DFT results

With r2SCAN0, of the electrons alone, at long wavelengths, we obtain for ν-DyBO3 [P-1] an optical anisotropy Δn of 0.103 and an optical index n of 1.775.